formula	space group	theory	result	expt.
NbSe	P-6m2, hexagonal	r2SCAN	ρ_calc 8.00 g cm⁻³; formation energy with respect to competing phases 230 meV atom⁻¹; atomisation energy per atom 5.16 eV per atom; total density of states (TDOS) at EF 0.68 per eV per atom	-
Sr3PdGa5	P-62m, hexagonal	PBEsol	ρ_calc 5.47 g cm⁻³; total density of states (TDOS) at EF 0.70 per eV per atom	-
Na3TeCl	Pm-3m	r²SCAN+rVV10	ρ_calc 2.88 g cm⁻³; formation energy with respect to competing phases 131 meV atom⁻¹; atomisation energy per atom 2.83 eV per atom	-
Ti2MnBe	Fm-3m, cubic	r2SCAN	ρ_calc 5.13 g cm⁻³; formation energy with respect to competing phases 22 meV atom⁻¹; atomisation energy per atom 4.23 eV per atom; total density of states (TDOS) at EF 0.49 per eV per atom	-
Ti2TcAl	Fm-3m, cubic	r2SCAN	ρ_calc 5.97 g cm⁻³; formation energy with respect to competing phases 58 meV atom⁻¹; atomisation energy per atom 5.32 eV per atom; total density of states (TDOS) at EF 0.35 per eV per atom	-
Ra3BaPt2	P-3m1	r2SCAN	ρ_calc 6.86 g cm⁻³; formation energy with respect to competing phases 3 meV atom⁻¹; atomisation energy per atom 3.63 eV per atom; total density of states (TDOS) at EF 0.44 per eV per atom	-
Ba3LaCu8P15	C2/c	r2SCAN	ρ_calc 5.20 g cm⁻³; formation energy with respect to competing phases -7 meV atom⁻¹; atomisation energy per atom 4.03 eV per atom	-
N3S3Cl3	R3m, rhombohedral	r²SCAN+D4	ρ_calc 2.08 g cm⁻³; formation energy with respect to competing phases 398 meV atom⁻¹	N3S3Cl3 (phase not stated): density = 2.09 g/cm³
Ca5Sb2O2	Pbam, orthorhombic	r2SCAN	ρ_calc 3.77 g cm⁻³; formation energy with respect to competing phases 44 meV atom⁻¹; atomisation energy per atom 4.47 eV per atom	-
ordered AlI1.5Br1.5	Cm, monoclinic	rev-vdW-DF2	ρ_calc 4.45 g cm⁻³	-
ThPtBe	P4/nmm	r2SCAN	ρ_calc 12.78 g cm⁻³; atomisation energy per atom 5.92 eV per atom; total density of states (TDOS) at EF 0.776 per eV per atom	-
Ba2Au2GeSi	P-6m2	r2SCAN	ρ_calc 7.68 g cm⁻³; formation energy with respect to competing phases 46 meV atom⁻¹; atomisation energy per atom 3.93 eV per atom; total density of states (TDOS) at EF 0.69 per eV per atom	-